First-principles data

A Hf vacancy in m-HfO₂ (N↑ − N↓ equivalent to 0 μB at q = 0 and 1 μB at q = -1) was studied in HSE, where its mass-weighted displacement ΔQ between charge states 0 and -1 equals 5.47 amu^½ Å and its maximum atomic displacement between charge states 0 and -1 equals 0.79 Å. Within r²SCAN+rVV10 on rescaled rev-vdW-DF2 geometries, N substituting for one Sc atom at a depth of 2.6 Å in Al/Sc-terminated Al₃Sc(111) (N does not stay on-site when relaxed) (remark: the same calculation in rev-vdW-DF2 missed its lab check on pure metals) is found to have a formation energy of substitutional N at the Sc site relative to NH₃(g) − 3/2 H₂(g) and Sc(s) of 2.31 eV and an energy of segregation from the corresponding site 4.9 Å deep to this site (negative if favorable) of -0.24 eV. Within r²SCAN + Kubo-Greenwood on PBEsol geometries, antisite mixing between the sublattices of Al₃Lu (space group Pm-3m) (long-range order parameter S = 0.74, with 1 fully ordered and 0 fully disordered, static lattice, directionally averaged) (remark: not checked against measurements) is found to have a ρ_0 of 81.4 μΩ cm. Within HSE06 on r²SCAN geometries, an In atom (bonded to 5 O; to 6 O without the defect; 3.93 Å from the defect) at interstitial H (charge -1; as a hydroxyl; nearest metals In at 2.5 Å, In at 2.6 Å, In at 2.6 Å, In at 2.7 Å and In at 3.0 Å) in a-In-Zn-O (cation ratio In:Zn = 5:1) (remark: such values missed their lab check, which had only other elements; a learned potential made the glass; it may ionize in a larger cell; metals trap two of the electrons, and in HSE06 such forms are almost never as stable as charge +1; includes a lasting rearrangement of the glass) is found to have a ¹¹⁵In C_Q of 273 MHz. the reactant complex of the gas-phase oxygen transfer Co(CO)2(NO) + N2O → CoO(CO)2(NO) + N2 (multiplicity: singlet) was studied in PBE0-D3(BJ)//ωB97X-D3(BJ) (remark: not checked against measurements; spin-contaminated), where its enthalpy change from the free reactants at 298 K equals -47.5 kJ mol⁻¹. An O atom (bonded to 3 In and 1 Ga; 3.48 Å from the defect) at an O vacancy (charge +2; the missing O was bonded to 3 In; nearest metals In at 2.3 Å, In at 2.4 Å, In at 2.7 Å, Ga at 3.0 Å and Zn at 3.1 Å) in amorphous mixed oxide of indium, gallium and zinc in the atomic proportions 4:2:3 was studied in r²SCAN (remark: such values missed their lab check; a learned potential made the glass; includes a lasting rearrangement of the glass; the sign means little, as η is near 1), where its oxygen-17 quadrupolar coupling C_Q equals 2.05 MHz and its η (EFG) equals 0.97. Si-N bond breaking by H2O (aqueous, Si3N4 cluster model Si(NHSiH₃)(OH)₂-NHSiH₃) (associative pathway in pure water, 3 extra explicit H2O) was studied in LC-ωPBE-D3(BJ)/SMD//B3LYP-D4 (remark: this method missed its lab check), where its ΔG_RC relative to isolated reactants (T = 25 °C) equals 12.9 kJ mol⁻¹, its free energy of activation from the separated reactants to the first transition state at 25 °C (Si–O bond formation with 2 hydrogen transfers) equals 90.6 kJ mol⁻¹, its Gibbs free energy at 25 °C of adduct intermediate Int1 referenced to the infinitely separated reactants equals 90.6 kJ mol⁻¹, its Gibbs free energy change from the isolated reactants to the second transition state (hydrogen transfer) at 25 °C equals 91.7 kJ mol⁻¹, its G(INT2, adduct) − G(separated reactants) at 25 °C equals 24.5 kJ mol⁻¹ and its ΔG_PC relative to isolated reactants (T = 25 °C) equals -11.1 kJ mol⁻¹. the reactant complex of the gas-phase protolysis Rh(cod)Cp + HCOOH → Rh(HCOO)(cod) + CpH (singlet; cod: 1,5-cyclooctadiene) was studied in ωB97X-D3(BJ), where its r_H–C (bond formed during the reaction) equals 2.65 Å and its H-C MBO (bond formed on reaction) equals 0.00. Within r²SCAN + transition-state theory with r²SCAN vibrations, the Y self-interstitial in Al₂Y (space group Fd-3m) (remark: this method missed its lab check on diffusion in compounds; its lowest form is Y on Al's site plus Al interstitial; a lower path may exist) is found to have a log10(D_defect / cm² s⁻¹) at 300 °C of -15.5. S on Si's site next to interstitial Ni in diamond cubic Si (space group Fd-3m) (net spin 1 μB at charge +1 and 0 μB at charge 0, in a metastable form at charge +1) was studied in DD-r²SCAN (remark: it has rearranged away from the named sites), where its (1+/0) level relative to the valence band maximum equals 0.46 eV and its (1+/0) level's depth below the conduction band minimum equals 0.68 eV. Within PBE0-D3(BJ)//ωB97X-D3(BJ), dissociative electron ionisation of an isolated InF molecule (products: In, F⁺, 2 e⁻) (remark: not checked against measurements) is found to have a thermochemical onset at 0 K of 22.65 eV. The reaction O-SiHCl2* + H2O + H2O → O-SiHCl(OH)* + HCl + H2O (co-reactant's ligand exchange; following O-H* + SiHCl3 → O-SiHCl2* + HCl; the grafted Si is bonded to one O of the surface) on α-cristobalite SiO₂(101) surface with a single-silanol density of 4.9 nm⁻² (surface supercell of 1.63 nm²) was studied in RPBE//r²SCAN+rVV10 (remark: not checked against measurements), where its co-adsorption energy of both molecules before reaction, negative if bound equals -0.49 eV, its reaction energy ΔE, separated reactants → separated products equals -0.12 eV, its reaction energy ΔE, separated reactants → separated products, at the most favorable site found equals -0.24 eV, its energy of the adsorbed products relative to the separated reactants, before desorption equals -0.53 eV and its energy change on desorption of both gaseous reaction products equals 0.41 eV.